Simulation summary

* Ge4Se3S [P-1], Bi substituting for Se, an ordered alloy, on the 2i site with 3 Ge neighbours at a mean 2.57 Å: DD-RSH-CAM distance from the Bi atom to its nearest neighbour, Ge (charge +1) 2.79 Å, displacement of the Bi atom from the lattice site (charge +1) 0.28 Å, distance from the Bi atom to its nearest neighbour, Ge (charge 0) 2.78 Å, displacement of the Bi atom from the lattice site (charge 0) 0.12 Å, distance from the Bi atom to its nearest neighbour, Ge (charge -1) 2.77 Å, displacement of the Bi atom from the lattice site (charge -1) 0.15 Å
* initially bare α-Al2O3(1-102), after replacing 8.2 O per nm² by 2 F each, removal of one surface atom as AlF3(g), 1.22 nm² cell: r²SCAN+rVV10 (remark: not checked against measurements; a rebuilt layer, which a real surface needn't reach; an upper bound) removal energy (at the easiest site found, with any ligands taken from the surface) 4.10 eV